Computed values

We ran PW6B95-D3(BJ)//ωB97X-D3(BJ) on the gas-phase formation of Pt(SiCl3)Cl(CO)2 and SiCl4 from PtCl2(CO)2 and Si2Cl6 by silylation (remark: not checked against measurements) and found that its ΔH of reaction at 298 K is -118.9 kJ mol⁻¹. We ran r2SCAN+rVV10//rev-vdW-DF2 on the reaction AlH3(N(CH3)3)* → AlH3* + N(CH3)3* on Al/Rh-terminated RhAl(110) precovered with 15.8 Rh per nm² (slab cell with a surface area of 1.01 nm²) (remark: the same calculation in rev-vdW-DF2 missed its lab check on clean surfaces' barriers; only an estimate, as no saddle converged) and found that its transition-state energy referenced to the vapour-phase reactant is -2.39 eV. When ZnEt2 adsorbed on bare rutile GeO2(110) (coverage 0.93 per nm², reacted: split into ZnC2H5 (on O) and C2H5 (on Ge), 1 Zn-C bond opened) is calculated with rev-vdW-DF2//r2SCAN+rVV10 (remark: not checked against measurements; depends on the slab's thickness; other products may be lower), the E_ads for reactive adsorption from the gas phase (negative if exothermic) is -2.62 eV. When the H interstitial near the amorphous Al2O3/monolayer WSe2 interface (0.4 Å into monolayer WSe2 from interface 2, bonded to 1 O in charge state +1 and to 1 Al in charge state -1) is calculated with r2SCAN+rVV10 (remark: one site in one model; includes a wider rearrangement of the stack; not converged with the cell's size; its depth differs with its charge; the same calculation in HSE06 missed its lab check), the U_eff = E(q+1) + E(q−1) − 2E(q) at q = 0 is -1.94 eV. We ran HSE06 ΔSCF on an O atom (bonded to 3 Hf at 2.01 to 2.11 Å; 2.5 Å from the defect's centre; 4.5 Å into the amorphous HfO2 from the SiO2/HfO2 interface nearest the channel's upper face) at an O vacancy (charge 0; 3.5 Å into the amorphous HfO2 from the SiO2/HfO2 interface nearest the channel's upper face) in a stack of HfO2/SiO2 on Si(001) (remark: atoms' shifts narrowly missed their lab check; one small model of the interface) and found that its O 1s BE shift vs. the same atom without the defect is 0.05 eV. We ran r²SCAN on the CsCl-type RuAl Σ3 (111)[1-10] symmetric tilt boundary with Mg replacing Ru (with 6.49 solute atoms per square nanometre) (remark: the solute changed the boundary's structure) and found that its minimum Mg-Ru internuclear distance is 2.65 Å, its minimum Mg-Al internuclear distance is 2.79 Å, its q_Bader(Mg solute) is 1.59 e and its solute-induced expansion normal to the boundary (relative to the clean boundary) is 0.16 Å. We ran r²SCAN on an O atom (bonded to 1 In, 1 Ga and 1 Zn; to 2 In, 1 Ga and 1 Zn without the defect; 3.42 Å from the defect) at interstitial H (charge -1; as H on metal; nearest metals Zn at 1.6 Å, Zn at 1.8 Å, Zn at 3.0 Å, Zn at 3.6 Å and Ga at 3.7 Å) in amorphous In-Ga-Zn oxide (In:Ga:Zn = 3:1:2) (remark: not checked against measurements; a learned potential made the glass; usually not the lowest form at this charge; includes a lasting rearrangement of the glass; without the cell's charged background, about 0.2 eV higher per unit of positive charge; with the core hole its sign may differ) and found that its initial-state contribution to the O 1s binding energy shift from the average over O atoms in the defect-free film is -0.25 eV and its initial-state ΔBE(O 1s) vs. the same atom without the defect is -0.35 eV. We ran optB88-vdW//rev-vdW-DF2 on the reaction SiHCl3* → SiHCl2* + Cl* on Si-terminated CoSi2(111) precovered with 0.7 iPr-dad per nm² (1.49 nm² cell, iPr-dad: 1,4-diisopropyl-1,4-diazabutadiene) (remark: not checked against measurements) and found that its ΔE of reaction with adsorbates at infinite separation is -0.86 eV. We ran r2SCAN on HSE06 geometries on Cu_{Zn}-Mg_{Zn} in wurtzite OZn [P63mc, No. 186] (charge 0, spin 1/2, about C1 symmetry, nucleus: O with 1 Mg at 1.95 Å, 1 Cu at 1.97 Å and 2 Zn at 1.97 to 1.98 Å, 1.97 Å from the atom with the most spin) and found that its ¹⁷O CQ is 2.57 MHz and its local spin population from Voronoi analysis is 0.051 electrons. When a regular Si-Si bond with added 2 F near the interface of SiO2 on Si0.5Ge0.5(001) strained to Si (depth in Si0.5Ge0.5 = 1.6 Å, relative to interface 1) is calculated with HISS (remark: one site in one model; one charge is only metastable; the same calculation in HSE06 missed its lab check), the Fermi level position above the Si0.5Ge0.5 VBM where the stable charge state changes between +2 and +1 is -0.49 eV. We ran HSE06 on r2SCAN geometries on an O atom (neighbours Ga at 1.84 Å (which has 4 O), In at 2.02 Å (4 O), In at 2.25 Å (4 O); 3.62 Å from the defect) at an O vacancy holding one H (charge -1; as H on metal; the missing O was bonded to 1 In and 2 Ga; nearest metals Ga at 1.6 Å, In at 1.7 Å, Ga at 2.1 Å, Ga at 3.2 Å and Ga at 3.8 Å) in amorphous In-Ga oxide (In:Ga = 1:2) (remark: such values missed their lab check; a learned potential made the glass; metals trap two of the electrons, and in HSE06 such forms are almost never as stable as charge +1) and found that its oxygen-17 quadrupolar coupling C_Q is 6.33 MHz and its quadrupolar asymmetry is 0.56. When a Zn atom (neighbours O at 1.91, 1.97, 2.02 and 2.13 Å; nearest metal In at 3.09 Å; 1.99 Å from the defect) at an O vacancy (charge +2; the missing O was bonded to 2 Ga and 1 Zn; nearest metals Zn at 2.0 Å, Ga at 2.4 Å, Ga at 3.0 Å, Zn at 3.5 Å and In at 3.6 Å) in amorphous In-Ga-Zn oxide (In:Ga:Zn = 1:4:1) is calculated with LAK ΔSCF on r2SCAN geometries (remark: not checked against measurements; a learned potential made the glass; without the cell's charged background, about 0.2 eV higher per unit of positive charge), the core-electron binding energy shift ΔCEBE of Zn 2p from the Zn mean in the defect-free film is 0.50 eV. We ran PBEsol + harmonic transition-state theory on rescaled r2SCAN geometries and vibrations on interstitial Cl diffusion in NW [Pm-3m, No. 221] (Cl_N at rest (N ejected), p(HCl) = p(H2) = 1 bar, infinite dilution, compound formation suppressed) (remark: not checked against measurements; the lowest interstitial has a host atom off its site, which may take a high barrier to reach; in the undisturbed crystal it would dissolve less, bind to vacancies much more strongly and perhaps move faster; one saddle of the network is mostly a move of host atoms, with an assumed prefactor; a lower path may have been missed) and found that its log₁₀ of the permeability Φ (atoms m⁻¹ s⁻¹) at 100 °C is -102.1, its log₁₀ of the permeability Φ (atoms m⁻¹ s⁻¹) at 400 °C is -49.3 and its log₁₀ of the permeability Φ (atoms m⁻¹ s⁻¹) at 800 °C is -24.8. We ran RPBE-D3//r2SCAN+rVV10 on BF3 adsorbed on chlorinated rutile TiO2(110) with 2.6 terminal and 2.6 bridging Cl per nm² (molecular adsorbate, areal density 0.87 nm⁻²) (remark: not checked against measurements; depends on the slab's thickness) and found that its energy of adsorption, negative when adsorption is favorable is -0.09 eV. When Ni(iPr-amd)2 adsorbed on Ni/Si-terminated NiSi(111) precovered with 0.6 iPr-amd per nm² (1.54 nm² cell, iPr-amd: N,N'-diisopropylacetamidinate) is calculated with r2SCAN+rVV10//rev-vdW-DF2 (remark: the same calculation in rev-vdW-DF2 missed its lab check on clean surfaces; the surface itself rearranges; it binds differently on the clean surface), the change in adsorption energy relative to the clean surface (positive = weaker binding) is 1.23 eV. We ran HSE06 on O_{i}-O_{i} in polar orthorhombic HfO2 [Pca21, No. 29] (charge +1, spin 1/2, about C1 symmetry, nucleus: O with 3 Hf at 2.04 to 2.18 Å, 2.44 Å from the atom with the most spin) (remark: this charge is never the stable one; the electron may be partly the host's own) and found that its site-projected net spin of p character (PAW sphere) is 0.045 electrons. When a Ge dangling bond (backed by two Si and one Ge) with N in place of the Ge near the interface of SiO2 on relaxed Si0.75Ge0.25(001) (depth in Si0.75Ge0.25 = 0.9 Å, relative to interface 1) is calculated with HSE06 (remark: one site in one model; this method missed its lab check), the isotropic Ge-73 hyperfine coupling constant of the atom with the largest spin density, charge state -1 is -280.6 MHz. When Ag at the Σ5 (310)[001] symmetric tilt grain boundary in bcc Mo (substituting for Mo, 6.37 solute atoms per nm²) is calculated with LAK + Landauer transport (remark: the same calculation in r2SCAN missed its lab check on pure metals' clean boundaries; may not be converged), the RA_doped − RA_clean is 0.882 fΩ m², the Sharvin-corrected specific resistance is 1.59 fΩ m², the mean electron reflectivity is 65.2 % and the conductance per area from the Landauer formula is 0.4116 ×10¹⁵ S/m². We ran r2SCAN+rVV10//rev-vdW-DF2 on an adlayer of iPr-amd on Al/Cu-terminated θ-CuAl2(101) (1.88 nm² cell, iPr-amd: N,N'-diisopropylacetamidinate) (remark: not checked against measurements; the surface itself rearranges) and found that its average formation energy per adsorbate at a coverage of 2.1 nm⁻², relative to gas-phase CH4, NH3 and H2 is 6.45 eV. We ran r²SCAN on a Pd_{i} center in sinoite (N2OSi2) (in the lowest-energy configuration along its migration path) (remark: not checked against measurements) and found that its relaxation volume in charge state 0 is 3.6 Å3. We ran r2SCAN+rVV10 on the etch step *GaF2 + F2(g) → *GaF2-F + F (on 1 P), where F is shared with Ga (F2 splitting its F-F bond; once the site has reacted with 2 F2) on clean (110) facet of GaP (A_cell = 1.25 nm²) (remark: not checked against measurements; a barrierless path may exist; a higher saddle may lie on the way; a lower path may exist; a surface atom is also pulled from its site; the molecule first splits at other atoms; the saddle covers only a later part of the step) and found that its energy barrier measured from the path's initial state is 0.53 eV and its transition state energy ETS referenced to the free reactants is -6.03 eV. When substitutional F at the O site in a-InGaZnO with In:Ga:Zn = 1:3:6 (O site with Ga–O = 1.83 Å and Zn–O = 1.94, 1.94, 2.40 Å before defect formation) is calculated with DD-PBE0 (remark: a learned potential made the glass; not checked against measurements; one site in one model; one of its charges may have a lower form), the (+1/-1) transition level below the conduction band is -0.22 eV. When hydrogen interstitial in low-density a-InGaZnO4 with a density of 5.24 g cm⁻³ (simulation cell of 168 atoms, sample ID 8) is calculated with HSE06 (relaxed in HSE06) + transition-state theory with r2SCAN prefactors (remark: a learned potential made the glass; the activation energy is too high, to judge by measurements), the diffusion activation energy of the defect (charge state +1, 100–400 °C) is 1.25 eV and the log10 of the Arrhenius prefactor of the diffusivity in cm²/s for charge +1 between 100 and 400 °C is -2.6. When Rh interstitial in a-ZrO2 (q = 0, ensemble mean over amorphous models, lowest-energy site in each) is calculated with r²SCAN (remark: a learned potential made the glass), the Rh Bader charge is 0.22 e and the net spin magnetization is 1 μB.